Calculated properties

ordered Ge0.5Si0.5S2 in P21/c, no. 14 | HSE06 | computed least direct gap: 3.69 eV | computed band gap with spin-orbit coupling: 3.69 eV
CsAsSe2 in P21/c, no. 14, (0 1 0) surface plane | r²SCAN+rVV10 | ionization potential: 4.20 eV